the study of adsorption in HSE06+D4 (starting from r2SCAN's structures) predicts that the (0001) AgScZrTiTe₆ surface (space group P312) has a ΔE_ads(CO) at the HSE06-D4 level of -0.67 eV.
r2SCAN+rVV10 gives TlBaCaY(C₂O₄)₄·8H₂O (space group I-4) a hole polaron level depth (ε_pol − E_VBM) of 2.65 eV and a self-trapping energy EST of a hole of 1.13 eV.
DFT-r2SCAN gives NaLaTi2O6 (space group Pmc21) a modulus of elasticity in shear of 83 GPa and an E of 211 GPa.
derived from a search for surface states (r2SCAN+rVV10) gives In7Te10 (space group R32) (remark: may differ on a face or cut of like energy; a learned potential puts a cut that couldn't be used 0.11 J/m² lower) a semi-local surface gap normalised to the bulk value, Eg,surf/Eg,bulk of 90 %.
r2SCAN+rVV10 gives the (10-1) (C₃AsN₃BrF₇)(C₃AsN₃F₈)₃ surface (space group P1) a surface energy σ of 0.11 J/m².
DFT-r2SCAN gives InAlO₃ (space group P6₃/mmc) a r2SCAN-calculated ε_inf of 3.63.
r2SCAN+U predicts that Ni₅Pt₃O₁₂ (space group R3c) has a formation energy from the elements of -0.92 eV atom⁻¹.
r2SCANh gives Ni₂Mo₃O₁₁ (space group P-1) a formation energy from the elements of -1.90 eV atom⁻¹.